{"formula": "Co₃Ag₂Al (100) surface", "sg": "C2/m, No. 12", "case": "12.2 Å film", "xc": "DFT (r2SCAN)", "remark": "doubtful: it includes the strain energy of another functional's geometry", "surface energy [J/m²]": 1.67}
{"formula": "NaCrF₆", "sg": "Fm3̄m, No. 225", "xc": "DFT (LDA)", "density of states within about 0.2 eV of the Fermi level [states/eV per atom]": 0.960, "spin polarisation near the Fermi level [%]": 100, "largest spin moment on one atom [μB]": 0.925}
{"formula": "MgCd₂HgTe₄", "sg": "Amm2, No. 38", "case": "Zn replacing Cd (ZnCd), 1 in 8", "xc": "AM05", "calculated widest gap near the Fermi level [eV]": 0.608, "calculated gap between filled and empty levels [eV]": 0.608}
{"formula": "Al₆P₃As₂Sb", "sg": "Cm, No. 8", "case": "Si replacing Al (SiAl) (site 4 of 6), 1 in 36", "xc": "DFT (r2SCAN)", "lattice constant a [Å]": 13.24, "lattice constant b [Å]": 4.000, "lattice constant c [Å]": 11.30, "mean distance from the doped site to its 4 nearest neighbours [Å]": 2.366, "change in volume per atom [%]": -0.344}
{"formula": "Y₃AsS₂", "sg": "Immm, No. 71", "case": "neutral interstitial S (Sᵢ), 30-atom cell", "xc": "DFT (PBEsol)", "density of states within about 0.4 eV of the Fermi level [states/eV per atom]": 0.316}
{"formula": "BaInTaO₅", "sg": "C2/c, No. 15", "xc": "hybrid DFT (HSE06)", "lattice constant a [Å]": 7.298, "lattice constant b [Å]": 9.777, "lattice constant c [Å]": 7.736, "density [g/cm³]": 6.772, "mean distance to the nearest neighbour [Å]": 2.084, "β of the conventional cell [°]": 114.3}
{"formula": "ZrSSe", "sg": "P3m1, No. 156", "case": "neutral antisite S on the Se sublattice (SSe) (site 1 of 4), 36-atom cell, from the pure elements", "xc": "r²SCAN+D3(BJ)", "formation energy [eV]": -0.44}
{"formula": "Hf3Co2Zn3", "sg": "P31m", "case": "neutral N interstitial, 24-atom cell", "xc": "DFT (LDA)", "density of states within about 0.4 eV of the Fermi level [states/eV per atom]": 0.644}
{"formula": "Ba₈Au₂P", "sg": "C2/m, No. 12", "xc": "DFT (r2SCAN)", "formation energy [eV per atom]": -0.54}
{"formula": "FeGa", "sg": "R-3m", "case": "Cu substituting for Fe (site 1 of 3), 1 in 13", "xc": "hybrid DFT (HSE06)", "substitution energy [eV]": 0.86}
{"formula": "ScRuGa", "sg": "P6̄2m, No. 189", "case": "neutral antisite Sc on the Ru sublattice (ScRu), 27-atom cell", "xc": "r²SCAN+SOC", "density of states within about 0.4 eV of the Fermi level [states/eV per atom]": 0.538}
{"formula": "SrCaSi4", "sg": "P-3m1", "case": "(11-20) surface, 5.9 Å film", "xc": "BEEF-vdW", "remark": "doubtful", "density of states within about 0.2 eV of the Fermi level [states/eV per atom]": 0.405}
{"formula": "Sn₃Ge₃Si₈", "sg": "R3m, No. 160", "case": "H replacing Ge (HGe) (site 3 of 3), 1 in 9", "xc": "DFT (r2SCAN)", "lattice constant a [Å]": 4.038, "lattice constant c [Å]": 69.31, "mean distance from the doped site to its 4 nearest neighbours [Å]": 2.433, "change in volume per atom [%]": -2.213}
{"formula": "BaPb₇Si₄O₁₆", "sg": "Pm, No. 6", "xc": "DFT (r2SCAN)", "volume [Å³ per atom]": 15.6}
{"formula": "Co₂AlGe", "sg": "P4/mmm, No. 123", "case": "neutral vacant Al site (VAl), 32-atom cell, from the pure elements", "xc": "DFT (r2SCAN)", "formation energy [eV]": 1.66}
{"formula": "Ba2ZnO2Cl2", "sg": "C2/m", "case": "neutral Zn vacancy, 28-atom cell, from the pure elements", "xc": "DFT (r2SCAN)", "formation energy [eV]": 5.28}
{"formula": "CaAg₂Se₂ (112̄0) surface", "sg": "P3̄m1, No. 164", "case": "4.3 Å film", "xc": "mBEEF", "electron affinity [eV]": 3.52}
{"formula": "Sc₂S₃ (scandium(III) sulfide)", "sg": "C2/c, No. 15", "case": "(010) slab, 21.7 Å film", "xc": "WC", "ionization energy [eV]": 5.59}
{"formula": "TiMo₂Mn", "sg": "F4̄3m, No. 216", "case": "Fe replacing Mn (FeMn), 1 in 8", "xc": "DFT (r2SCAN)", "lattice constant a [Å]": 6.115, "mean distance from the doped site to its 8 nearest neighbours [Å]": 2.651, "change in volume per atom [%]": -0.118}
{"formula": "NiCu", "case": "(001)-oriented film, about 12 Å thick, with Ag for the outermost Cu", "xc": "DFT (PBEsol)", "density of states within about 0.2 eV of the Fermi level [states/eV per atom]": 1.322, "spin polarisation near the Fermi level [%]": -53.53, "largest spin moment on one atom [μB]": 0.418}
{"formula": "Ca₂Fe₂Ge₂N (010) surface", "sg": "C2/m, No. 12", "case": "7.9 Å film", "xc": "hybrid DFT (HSE06)", "remark": "doubtful: it includes the strain energy of another functional's geometry", "surface energy [J/m²]": 1.45}
{"formula": "HfIrCuAl", "sg": "F-43m", "case": "(110) surface, 11.0 Å film", "xc": "DFT (r2SCAN)", "mean distance to the nearest neighbour [Å]": 2.632, "distance between the film's outermost nuclei [Å]": 9.042, "shortest distance between two atoms [Å]": 2.550}
{"formula": "AgIn₅", "case": "(010)-oriented film, about 13 Å thick, with Ga for the outermost In", "xc": "DFT (r2SCAN)", "remark": "doubtful", "density of states within about 0.2 eV of the Fermi level [states/eV per atom]": 0.400}
{"formula": "Zn₇SeTe₆", "sg": "R3m, No. 160", "case": "neutral antisite Se on the Te sublattice (SeTe) (site 5 of 6), 42-atom cell", "xc": "MS1", "calculated widest gap near the Fermi level [eV]": 1.063, "calculated gap between filled and empty levels [eV]": 1.063}
{"formula": "NbGa", "sg": "I4₁/amd, No. 141", "xc": "r²SCAN+SOC", "density of states within about 0.2 eV of the Fermi level [states/eV per atom]": 0.261}
{"formula": "In₇FeSe₈", "sg": "Pm, No. 6", "case": "middle pair", "xc": "r²SCAN+rVV10", "remark": "doubtful: it includes the strain energy of another functional's geometry", "interaction energy of the pair (negative for attraction) [eV]": 0.013}
{"formula": "Au₅Cu₆Zn", "sg": "Immm, No. 71", "xc": "r²SCAN+D4", "formation energy [eV per atom]": -0.06}
{"formula": "Ti₂NSb (101̄0) surface", "sg": "P6₃/mmc, No. 194", "case": "13.9 Å film", "xc": "DFT (r2SCAN)", "density of states within about 0.2 eV of the Fermi level [states/eV per atom]": 0.692}
{"formula": "Sc₄Ir₂Rh (0001) surface", "sg": "R3̄m, No. 166", "case": "14.6 Å film", "xc": "v2-sregTM", "density of states within about 0.2 eV of the Fermi level [states/eV per atom]": 0.571}
{"formula": "Sc₄Rh₂CoPd", "sg": "C2/m, No. 12", "xc": "DFT (LDA)", "density of states within about 0.4 eV of the Fermi level [states/eV per atom]": 0.593}
{"formula": "LaRhNiGa2", "sg": "P4/nmm", "case": "(100) surface, 6.4 Å film", "xc": "PBEsol+DMFT", "largest lasting moment of a d shell in the paramagnet [μB]": 0.060, "largest instantaneous moment of a d shell [μB]": 1.185, "mass enhancement of the quasiparticles": 1.109}
{"formula": "Ti₄NiZn (110) surface", "sg": "P4/mmm, No. 123", "case": "4.2 Å film", "xc": "SG4", "work function [eV]": 3.96}